First-principles data

hybrid DFT (HSE06) run on AgCu5 in P4/mmm, neutral copper on the silver site, 54-atom cell finished: D(E) averaged from about 0.4 eV below to about 0.4 eV above E_F = 0.229 states/eV per atom
WC run on Cu7Ge in Immm finished: D(E) averaged from about 0.4 eV below to about 0.4 eV above E_F = 0.266 states/eV per atom
DFT (r2SCAN) run on Y2Pt4Ga3Si in P-4m2, Pb substituting for Si, 1 in 4 finished: D(E) averaged from about 0.4 eV below to about 0.4 eV above E_F = 0.431 states/eV per atom
vdW-DF-cx run on V2ReMoS8 in Pmm2, neutral sulfur vacancy defect (next to 2 Mo and 1 V), 24-atom cell finished: D(E) averaged from about 0.4 eV below to about 0.4 eV above E_F = 0.297 states/eV per atom, total magnetization of the cell = 0.006 μ_B, max. atomic spin moment m_s = 0.004 μ_B